DFT results

Compound  Space group  Functional  Result
calcium tungsten molybdenum oxide Ca2WMoO6  C2/m, no. 12  r2SCAN+U  5d orbital population per W atom (occupied states) 3.3; W 5d-band center vs. VBM (occupied states) -5.65 eV; 4d orbital population per Mo atom (occupied states) 4.1; Mo 4d-band center vs. VBM (occupied states) -3.78 eV; 2p orbital population per O atom (occupied states) 5.1; O 2p-band center vs. VBM (occupied states) -4.79 eV
barium lead arsenide BaPb2As2  R-3m, no. 166  r2SCAN+rVV10  principal component of the electric field gradient at the barium site -1.80 ×10²¹ V/m²; asymmetry parameter η of the Ba EFG tensor 0.00; size of the Ba NMR quadrupolar coupling C_Q 10.3 MHz; max. NQR freq. (Ba) 5.13 MHz; principal component of the electric field gradient at the lead site -9.52 ×10²¹ V/m²; asymmetry parameter η of the Pb EFG tensor 0.00
intermetallic BaPd4In6  P-6m2, no. 187  r2SCAN  D(E_F) 0.33 per eV per atom
intermetallic Mg2Ag3Zn  Cmmm, no. 65  r2SCAN  elastic stiffness C11 141 GPa; elastic stiffness C12 24.5 GPa; elastic stiffness C13 66.8 GPa; elastic stiffness C22 135 GPa; elastic stiffness C23 74.3 GPa; elastic stiffness C33 98.5 GPa
Y2FeNiSi4  Amm2  r2SCAN  free-carrier plasma frequency 3.03 eV; root-mean-square Fermi velocity 3.78 ×10⁵ m/s; ρλ 21.1 ×10⁻¹⁶ Ω m²; minimum plasma frequency 1.83 eV; plasma frequency along the direction where it is highest 3.64 eV; electrical resistivity times electron mean free path (ρ·λ) for transport along the best axis 14.3 ×10⁻¹⁶ Ω m²
lanthanum nickel osmium silicide La2Ni3OsSi4  P-4m2, no. 115  r2SCAN  5d orbital population per La atom (occupied states) 2.4; normalized first moment of the occupied La 5d projected density of states about E_F -3.01 eV; 4f orbital population per La atom (occupied states) 0.2; normalized first moment of the occupied La 4f projected density of states about E_F -2.07 eV; 3d orbital population per Ni atom (occupied states) 8.8; normalized first moment of the occupied Ni 3d projected density of states about E_F -2.31 eV
Zr4NiBi2  I4/mcm  r2SCAN  atomic volume 23.1 Å³/atom
intermetallic Gd11Ni4In9  Cmmm, no. 65  r2SCAN  mean atoms-in-molecules (AIM) charge on Gd 1.27 e; mean atoms-in-molecules (AIM) charge on Ni -1.23 e; mean atoms-in-molecules (AIM) charge on In -1.00 e
intermetallic Ti5MnFe6  Immm, no. 71  r2SCAN  saturation magnetisation μ_0M_s 0.60 T; spin polarisation at the Fermi level -37 %
NaLiGa2Si4O12  C2, no. 5  r2SCAN  size of the Li NMR quadrupolar coupling C_Q 0.082 MHz; max. NQR freq. (Li) 0.042 MHz
rubidium lanthanum uranium telluride Rb4LaU3Te8  R-3m, no. 166  r2SCAN+rVV10  ab-plane hole mass 0.67 mₑ
argentous fluoride  P63/mmc, no. 194  r2SCAN  4d orbital population per Ag atom (occupied states) 9.9; Ag 4d-band center vs. VBM (occupied states) -1.35 eV; 2p orbital population per F atom (occupied states) 5.7; F 2p-band center vs. VBM (occupied states) -3.80 eV
zirconium manganese germanide ZrMnGe2  Pbam, no. 55  r2SCAN  elastic stiffness C11 186 GPa; elastic stiffness C12 7.0 GPa; elastic stiffness C13 68.1 GPa; elastic stiffness C22 154 GPa; elastic stiffness C23 65.5 GPa; elastic stiffness C33 249 GPa
cuprosklodowskite (CuU2Si2O10(OH)2·6H2O)  -  r2SCAN  nearest-neighbour H–O distance 0.97 angstrom; nearest-neighbour Si–O distance 1.61 angstrom; nearest-neighbour U–O distance 1.81 angstrom; nearest-neighbour Cu–O distance 1.95 angstrom
M'-type terbium orthotantalate  -  r2SCAN  m_e* (DOS) 2.9 mₑ; conduction-band effective DOS at 300 K 1.2e+20 per cm³; energy difference between the first and second conduction bands 0.13 eV; effective mass (holes) 2.2 mₑ; m_dh* 2.3 mₑ; valence band effective density of states N_v at 300 K 8.6e+19 per cm³
cesium cobalt iodide Cs2CoI4  Pnma, no. 62  r2SCAN+U+rVV10  B_0 12 GPa